trigonal Cl6 Na1 Rb2 Rh1 in P-3m1
functional: r2SCAN+rVV10
electron mass (in the ab plane): 1.1 m_e
electron mass (along c): 16 m_e

Rb3NiF7 in P4/mbm
functional: r2SCAN+U
electron mass (along c): 14 m_e

monoclinic C12H10CrO6 in P2_1
functional: r2SCAN+rVV10
electron mass (along b): 7.1 m_e
electron mass (at 7° from the normal to the bc plane): 29 m_e

triclinic Al3 Ga1 O6 in P-1
functional: r²SCAN
electron mass (at 15° from a): 0.36 m_e
electron mass (at 18° from the normal to the ac plane): 0.39 m_e
electron mass (at 31° from c): 0.40 m_e

triclinic C2H15MgNO11S in P-1
functional: r2SCAN+rVV10
electron mass (at 30° from [1−1−1]): 7.1 m_e
electron mass (at 14° from [101]): 8.5 m_e
electron mass (at 20° from the normal to the ac plane): 14 m_e

trigonal Ca1 Cu1 F6 Na1 in P-31c
functional: r²SCAN
electron mass (in the ab plane): 24 m_e
electron mass (along c): 12 m_e

monoclinic Ac1 Ge1 O5 Sc1 in C2/c
functional: r²SCAN
electron mass (at 19° from the normal to the bc plane): 0.42 m_e
electron mass (along b): 0.43 m_e
electron mass (at 19° from c): 0.53 m_e

orthorhombic Ga1 Mo4 Se8 in Imm2
functional: r²SCAN
electron mass (along c): 7.1 m_e
electron mass (along a): 9.6 m_e
electron mass (along b): 12 m_e

Li2Pu2Br7 in P-1
functional: r2SCAN+rVV10
electron mass (at 16° from the normal to the bc plane): 47 m_e

Rb2MnBr2Cl2 in Immm
functional: r2SCAN+U+rVV10
electron mass (along a): 0.45 m_e
electron mass (along b): 1.3 m_e
electron mass (along c): 1.5 m_e

orthorhombic C1 Gd2 O5 in Cmcm
functional: r²SCAN
electron mass (along a): 2.3 m_e
electron mass (along b): 2.6 m_e
electron mass (along c): 6.9 m_e

monoclinic Dy1 S6 Sm2 Tl3 in C2/m
functional: r2SCAN+rVV10
electron mass (along a): 0.62 m_e
electron mass (along b): 0.66 m_e
electron mass (normal to the ab plane): 6.5 m_e